DFT results

sulvanite Cu3NbTe4 (space group P-43m)
functional: r2SCAN+rVV10
atomic volume: 26.5 A^3/atom

TiRh4 (space group I4/m), (121) surface
functional: r²SCAN
specific surface energy: 2.19 J/m2

zinc-blende CdS (space group F-43m)
functional: HSE
p-type Fermi surface complexity factor calculated with the HSE06 hybrid functional: 2.2
HSE06 hole effective mass along the lightest direction: 0.97 m₀
HSE06 hole effective mass along the heaviest direction: 0.97 m₀
minimum same-k energy spacing between the topmost valence band and the next near the valence band maximum in HSE06: 0.00 eV
assured valence-band Fermi surface complexity factor Nv*K* from HSE06: 2.2
assured hole density-of-states effective mass (HSE06): 1.62 m₀

(100)-oriented cubic perovskite BaZrO3 surface
functional: the study of adsorption in HSE06 (starting from r2SCAN's structures)
E_ads(F) from HSE06: -0.11 eV

TiW7 (space group Im-3m), N in an interstitial position
functional: r²SCAN
binding energy of a single interstitial N atom: 0.31 eV
ΔV on adding one N atom: 7.2 Å3
change in total magnetization of the cell upon insertion of one N atom: 0.00 Bohr magnetons

Y2NiAl4Ge2 (space group I4/mmm)
functional: r²SCAN
bulk modulus: 97 GPa

Cd2ZnS3 (space group Cmc21)
functional: r2SCAN+rVV10
atomic volume: 23.0 A^3/atom

SrTaSe3 (space group P63/mmc)
functional: r2SCAN+rVV10
atomic volume: 25.1 A^3/atom

(111)-oriented Hf2Ni6Pt surface (space group C2/m), spin-restricted
functional: r²SCAN
specific surface energy: 2.40 J/m2

MgO
functional: r2SCAN+U
rigidity modulus: 135 GPa
tensile modulus: 319 GPa
lab value: shear modulus 130.8 GPa (periclase, single crystal, 298 K, Hill average from single-crystal moduli), Young's modulus 310 GPa (NaCl type, polycrystal)

Lu17Al6MoO36 (space group P1), (01-1) surface
functional: r²SCAN
remark: may be polar
specific surface energy: 1.73 J/m2

(101)-oriented IrGe surface (space group Pnma)
functional: GGA-PBEsol
work function: 4.94 eV

double perovskite Ba2DySbO6
functional: r²SCAN
energy separation to the next conduction band at the CBM: 0.59 eV
minimum splitting between the top two valence bands near the VBM: 0.00 eV
lowest hole effective mass in any crystal direction: 2.23 m₀
hole effective mass in the heaviest direction: 2.23 m₀
magnitude of the exchange splitting of the valence band edge: 0.00 eV
energy separation between the highest and second-highest valence bands at the VBM k-point: 0.00 eV

BaSi6ON8 (space group Imm2)
functional: HSE
theoretical Eg^dir: 5.72 eV
theoretical electronic band gap Eg with SOC included: 5.62 eV

PdSbO4 (space group Cmmm)
functional: HSE
theoretical band gap: 0.00 eV

Ir2NiSi (space group I4/mcm), (101) surface
functional: the study of adsorption in HSE06+D4 (starting from r2SCAN's structures)
E_ads(H) from HSE06+D4: -0.78 eV
adsorption energy E_ads of CO calculated using HSE06 with the D4 dispersion correction: -2.59 eV
HSE06+D4 adsorption energy difference ΔE_H* − ΔE_CO*: 1.81 eV

TaMoC (space group C2/m)
functional: r²SCAN
E_f: -0.41 eV per atom

Zr3Bi2Te (space group P63/mmc)
functional: r2SCAN+rVV10
crystal density: 8.68 g/cm3
signed distance to the hull of all other phases (positive above): 125 meV atom⁻¹
cohesive energy (E_coh): 4.83 eV per atom
electronic DOS g(EF): 0.69 per eV per atom

(2-11)-oriented Gd3CuO6 surface (space group P-1)
functional: r2SCAN+U
IP: 5.88 eV

trirutile Fe2TeO6
functional: r²SCAN
bulk modulus: 200 GPa

monoclinic GeAs (space group C2/m)
functional: r²SCAN
optical dielectric constant calculated with r2SCAN: 12.49

Ba8Sr7RuO2(O2)15 (space group P1), (11-1) surface
functional: r²SCAN
specific surface energy: 0.38 J/m2

hessite (Ag2Te), (101) facet
functional: RPBE
work function: 4.55 eV

SrTm2O4 (space group Pnma)
functional: r²SCAN
remark: 4f moments left out
magnetic moment per atom: 0.00 μB per atom

Mo6GaGe (space group Pm-3)
functional: r²SCAN
atomic volume: 15.0 A^3/atom

La10Bi8O27 (space group P1)
functional: DD-RSH-CAM with spin-orbit coupling
theoretical Eg^dir − Eg (DD-RSH-CAM): 0.00 eV

Mo15Se19 (space group P63/m)
functional: r²SCAN
E_f: -0.58 eV per atom

Y4Mo4O11 (space group Pbam)
functional: r2SCAN+U
maximum local moment m_max: 1.46 Bohr magnetons
μ0M: 0.00 T

CaTb2Se4 (space group Pnma)
functional: r2SCAN+rVV10
rigidity modulus: 28 GPa
tensile modulus: 74 GPa

Ruddlesden-Popper Ba2SnO4
functional: r²SCAN
optical dielectric constant calculated with r2SCAN: 3.99

RuIn31Sb32 (space group P-43m)
functional: r2SCAN+rVV10
atomic volume: 34.4 A^3/atom

La2C2Se (space group C2/c), interstitial He
functional: GGA-PBEsol
binding energy of a single interstitial He atom: -1.06 eV
ΔV on adding one He atom: 6.3 Å3
change in total magnetization of the cell upon insertion of one He atom: 0.00 Bohr magnetons